First-principles data

With PBEsol, we obtain for Pb5Sn2Te7 in Immm (Immm order with 29% unlike pairs) an E_rel (reference: Immm ordering, 48% unlike pairs) of -0.224 meV per atom.